First-principles data

With r²SCAN shifted to the HSE06 gap, we obtain for BiNdO8P2 (I-4m2) (remark: 4f levels left out) a direct optical absorption onset E_onset at 1 μm⁻¹ of 6.17 eV, a computed energy difference ΔE (absorption onset minus band gap) of 0.00 eV, a direct optical absorption onset E_onset at 10 μm⁻¹ of 6.23 eV, an α at 589 nm (direct transitions only) of 0.00 per μm and an ideal solar cell efficiency for a 0.5 μm thick absorber with direct absorption only of 0.0 %.

Calculations on MgSc3Zn8 (P3m1) with r²SCAN yield a ratio of absorption cross-section to particle volume for a small sphere suspended in water at wavelengths of 400 to 700 nm of 20 μm²/μm³ and a ratio of absorption cross-section to particle volume for a small sphere suspended in water at wavelengths of 700 to 1350 nm of 4.0 μm²/μm³.

With r²SCAN + SOC, we obtain for Cl4InRbTl2 (P2/m) a valence-band spin splitting Δ_v of 0.00 meV, a spin-splitting coefficient α_VB of 0.00 eV Å, a conduction-band spin splitting Δ_c of 0.00 meV and a spin-splitting coefficient α_CB of 0.00 eV Å.

Calculations on As2Ba2Sr (P-3m1) with HSE06 yield a computed minimum direct band gap of 1.21 eV and a computed E_gap with SO coupling of 0.90 eV.